We ran HSE06 on r²SCAN geometries on an In atom (bonded to 6 O; to 5 O without the defect; 2.51 Å from the defect) at interstitial H (charge -1; as a hydroxyl; nearest metals Ga at 2.4 Å, In at 2.5 Å, In at 2.7 Å, In at 2.9 Å and In at 3.1 Å) in amorphous InGaZnO4 (remark: such values missed their lab check, which had only other elements; a learned potential made the glass; metals trap two of the electrons, and in HSE06 such forms are almost never as stable as charge +1; includes a lasting rearrangement of the glass) and found that its ¹¹⁵In NMR quadrupolar coupling parameter C_Q is 269 MHz.